Crystal & Case & Theory & Remark & Result \\
\hline
amorphous InGaZnO$_4$ generated with a cooling rate of 3 K/ps & O atom (bonded to 2 In and 1 Zn; 3.72 Å from the defect) at an O vacancy holding one H (charge +1; as H on metal; the missing O was bonded to 2 In and 1 Ga; nearest metals Ga at 1.9 Å, In at 2.0 Å, In at 2.4 Å, Ga at 3.3 Å and Zn at 3.4 Å) & r2SCAN meta-GGA & not checked against measurements; a learned potential made the glass; without the cell's charged background, about 0.2 eV higher per unit of positive charge; with the core hole its sign may differ & initial-state O 1s core-level shift (CLS) from the mean O binding energy in the defect-free film -0.41 eV; ΔE$_B$(O 1s, initial state) with respect to the same site in the defect-free cell 0.04 eV \\
bare Si(100), with buckled dimers (p(2×2)) & Sn atom (bonded to 4 N) of intact adsorbed Sn(NMe2)4, coverage 0.85 per nm² & r²SCAN ΔSCF on r²SCAN+rVV10 geometries & not checked against measurements; at best metastable, as a reacted form is lower; less sure, as electrons probably drifted into a level that the hole pulls down & core-level Sn 3d5/2 binding-energy shift (relative to Sn bonded to 4 N in gaseous Sn(NMe2)4) 0.01 eV; final-state (screening) part of the Sn 3d5/2 shift (relative to Sn bonded to 4 N in gaseous Sn(NMe2)4) -1.90 eV \\